Task: estimate the rev-vdW-DF2 result for cyclo[CCHCH(O)CHCH]_ads → cyclo[CCCHCH(O)CH]_ads + H_ads at the iridium (100) surface (remark: this method missed its lab check).
Answer: forward barrier Ea,fwd, referenced to the adsorbed reactant 0.49 eV

Task: estimate the r2SCAN+rVV10//rev-vdW-DF2 result for CH3CH2OH* dissociation to CH3CHOH* + H* on PF3/Ru(0001) with 2.9 PF3 species/nm² (cell cross-section 1.02 nm^2) (remark: the same calculation in rev-vdW-DF2 missed its lab check on clean surfaces' barriers).
Answer: forward barrier Ea,fwd, referenced to the adsorbed reactant 0.74 eV, reverse activation barrier from the separately adsorbed products 0.85 eV and TS energy shift, covered minus clean surface, gas-referenced -0.06 eV

Q: What does optB88-vdW//rev-vdW-DF2 give for CCHC* → CHC* + C* on C-precovered Rh(111) (4.0 C/nm²) (cell cross-section 1.01 nm^2) (remark: the same calculation in rev-vdW-DF2 missed its lab check on clean surfaces' barriers; the layer rearranges into a higher form than its reference, and a lower one may exist)?
A: The forward barrier Ea,fwd, referenced to the adsorbed reactant is 1.44 eV, the reverse activation barrier from the separately adsorbed products is 0.84 eV and the TS energy shift, covered minus clean surface, gas-referenced is 0.84 eV.